Calculated properties

| formula | system | method | remark | electron-impact total ionization cross section (TICS) at 10 eV [Å²] | electron-impact total ionization cross section (TICS) at 12 eV [Å²] | electron-impact total ionization cross section (TICS) at 15 eV [Å²] | electron-impact total ionization cross section (TICS) at 20 eV [Å²] | electron-impact total ionization cross section (TICS) at 30 eV [Å²] | electron-impact total ionization cross section (TICS) at 50 eV [Å²] |
|---|---|---|---|---|---|---|---|---|---|
| gaseous SePhCl | name: chloro(phenyl)selenium | binary-encounter-Bethe (BEB) theory on G0W0 levels//ωB97X-D3(BJ) | not checked against measurements | 0.377 | 1.57 | 4.27 | 9.11 | 15.8 | 20.9 |
| gaseous MoCl3 | name: molybdenum trichloride | binary-encounter-Bethe (BEB) theory on G0W0 levels//ωB97X-D3(BJ) | not checked against measurements | 0.0793 | 0.435 | 2.44 | 6.30 | 11.1 | 14.7 |
| gaseous MoCl2 | name: molybdenum dichloride | binary-encounter-Bethe (BEB) theory on G0W0 levels//ωB97X-D3(BJ) | not checked against measurements | 0.154 | 0.696 | 2.79 | 5.96 | 9.73 | 12.4 |
| gaseous NbCl4 | name: niobium tetrachloride | binary-encounter-Bethe (BEB) theory on G0W0 levels//ωB97X-D3(BJ) | not checked against measurements | 0.154 | 0.316 | 2.49 | 7.11 | 12.9 | 17.3 |